First-principles data

## BiN2F3 (No. 11)
r2SCAN+rVV10 results
second-order elastic constant C11: 72.5 GPa
second-order elastic constant C12: -6.7 GPa
second-order elastic constant C13: 4.0 GPa
second-order elastic constant C22: 46.2 GPa
second-order elastic constant C23: 3.2 GPa
second-order elastic constant C33: 11.9 GPa

## Zn2In3Ga4 (No. 2)
DFT (r2SCAN) results
second-order elastic constant C44: 14.1 GPa
second-order elastic constant C55: 12.7 GPa
second-order elastic constant C66: 7.9 GPa
second-order elastic constant C14: 4.2 GPa
second-order elastic constant C15: 0.1 GPa
second-order elastic constant C16: 0.3 GPa

## KScHBP2O9 (P-1)
DFT (r2SCAN) results
second-order elastic constant C45: -4.0 GPa
second-order elastic constant C46: -5.9 GPa
second-order elastic constant C56: -7.3 GPa

## ordered CuTe0.5Se0.5 (No. 160)
DFT (r2SCAN) results
second-order elastic constant C11: 83.2 GPa
second-order elastic constant C12: 62.2 GPa
second-order elastic constant C13: 58.8 GPa
second-order elastic constant C33: 90.0 GPa
second-order elastic constant C44: 8.1 GPa
second-order elastic constant C14: -5.4 GPa

## ZrTi2Te4 (No. 12)
r2SCAN+rVV10 results
second-order elastic constant C46: 7.2 GPa

## C23H30O9 (No. 1)
r2SCAN+rVV10 results
second-order elastic constant C24: -0.1 GPa
second-order elastic constant C25: -1.8 GPa
second-order elastic constant C26: -1.6 GPa
second-order elastic constant C34: -0.9 GPa
second-order elastic constant C35: -0.1 GPa
second-order elastic constant C36: 0.6 GPa

## CaNi2(AsO4)2 (R-3)
r2SCAN+U results
second-order elastic constant C15: 6.7 GPa

## divanadium trioxide (No. 2)
r2SCAN+U results
second-order elastic constant C44: 72.9 GPa
second-order elastic constant C55: 79.9 GPa
second-order elastic constant C66: 70.5 GPa
second-order elastic constant C14: 6.0 GPa
second-order elastic constant C15: 14.7 GPa
second-order elastic constant C16: -1.4 GPa

## CaNiF4 (No. 15)
r2SCAN+U results
second-order elastic constant C46: -3.0 GPa

## C2H5Cu2N5O5S (No. 14)
r2SCAN+rVV10 results
second-order elastic constant C44: 26.7 GPa
second-order elastic constant C55: 18.0 GPa
second-order elastic constant C66: 14.1 GPa
second-order elastic constant C15: -14.5 GPa
second-order elastic constant C25: 3.4 GPa
second-order elastic constant C35: -9.1 GPa

## Ag3SiS4 (No. 121)
DFT (r2SCAN) results
second-order elastic constant C11: 74.7 GPa
second-order elastic constant C12: 62.6 GPa
second-order elastic constant C13: 54.5 GPa
second-order elastic constant C33: 79.8 GPa
second-order elastic constant C44: 15.7 GPa
second-order elastic constant C66: 21.4 GPa

## PdSn5 (No. 140)
DFT (r2SCAN) results
second-order elastic constant C11: 92.7 GPa
second-order elastic constant C12: 39.8 GPa
second-order elastic constant C13: 46.6 GPa
second-order elastic constant C33: 63.4 GPa
second-order elastic constant C44: 6.6 GPa
second-order elastic constant C66: 24.9 GPa

## stannous sulfide (No. 36)
r2SCAN+rVV10 results
second-order elastic constant C44: 18.7 GPa
second-order elastic constant C55: 38.4 GPa
second-order elastic constant C66: 21.1 GPa

## SrLaAsSe (No. 160)
r2SCAN+rVV10 results
second-order elastic constant C11: 104 GPa
second-order elastic constant C12: 29.3 GPa
second-order elastic constant C13: 36.8 GPa
second-order elastic constant C33: 87.3 GPa
second-order elastic constant C44: 43.0 GPa
second-order elastic constant C14: 12.3 GPa

## PbCdO3 (No. 62)
DFT (r2SCAN) results
second-order elastic constant C44: 46.9 GPa
second-order elastic constant C55: 48.8 GPa
second-order elastic constant C66: 52.7 GPa

## Y6AuZn5 (No. 65)
DFT (r2SCAN) results
second-order elastic constant C44: 44.5 GPa
second-order elastic constant C55: 47.3 GPa
second-order elastic constant C66: 25.3 GPa